LaCoN3 (space group P-1), (100) surface, 4.0 Å film by HISS+SOC (remark: doubtful: it includes the strain energy of another functional's geometry) → γ_surf 0.6 J/m^2
Pd2Ge (space group P31m, no. 157), Pd-site vanadium (11-fold site), 1-in-18 replacement by WC (remark: doubtful: it includes the strain energy of another functional's geometry) → substitution energy 1.1 eV
LaCrAs2 (space group R-3m, no. 166), (11-20) face, t_film = 8.0 Å by GGA-PBEsol → work function Φ 3.6 eV
Hf3Zr3RuS (space group P1, no. 1) by GGA-PBEsol → average DOS within approximately ±0.4 eV of the Fermi level 0.700 states/eV per atom, ΔH_mix relative to Zr6RuS (P-1) and Hf6RuS (P-1) 4.976 meV atom⁻¹
Sc2AuGa3 (space group P3m1, no. 156) by GGA-PBEsol → average DOS within approximately ±0.4 eV of the Fermi level 0.346 states/eV per atom
Hf2TaMoSi2 (space group Pmc21, no. 26) by r2SCAN meta-GGA → formation enthalpy -0.8 eV per atom
Ba3W2O9 (space group R-3c, no. 167) by HSE06 hybrid DFT → theoretical max. energy gap near EF 5.129 eV, theoretical energy gap between occupied and unoccupied states 5.129 eV
In2Ga2Al3Sb7 (space group P1, no. 1), neutral Ga on the In site (site 1 of 2), pure-element reservoirs, 28-atom supercell by r²SCAN+D3(BJ)-ATM (remark: doubtful: it includes the strain energy of another functional's geometry) → formation energy 0.1 eV
Zn6S2Se3Te (space group P-4m2, no. 115), neutral Te on the Se site (site 1 of 2), pure-element reservoirs, 24-atom supercell by r²SCAN+D4+SOC (remark: doubtful: it includes the strain energy of another functional's geometry) → formation energy 0.7 eV
SrIr2Ge2 (space group I4/mmm) by GGA-PBEsol → average DOS within approximately ±0.4 eV of the Fermi level 0.295 states/eV per atom
Ti4AuZnC2 (space group P-6m2, no. 187) by PET-OMAD-S (machine-learned potential) → compression modulus 138 GPa
ZrPtSi2 (space group P21/m, no. 11), neutral vacant Pt site, supercell of 32 atoms by r2SCAN meta-GGA → average outward displacement of the defect's nearest neighbors -0.204 Å, maximum host-atom displacement Δr_max 0.231 Å
nickel nitride (Ni3N) (space group P6322, no. 182), (11-20) face, t_film = 6.8 Å by r²SCAN+rVV10 → work function Φ 4.7 eV
La2Pd2PAsO2 (space group P4mm, no. 99) by r2SCAN meta-GGA → average DOS within approximately ±0.4 eV of the Fermi level 0.375 states/eV per atom
Ir4Cu (space group I4/m, no. 87), Cu-site Ag, 1-in-8 replacement by HSE06 hybrid DFT → average DOS within approximately ±0.4 eV of the Fermi level 0.650 states/eV per atom
wolframite-type GaTaO4 (space group P2/c), Ir substituting for Ta, 1 in 4 by GGA-PBEsol → net μ_spin per cell 2 μB, max. atomic spin moment ms 0.839 μB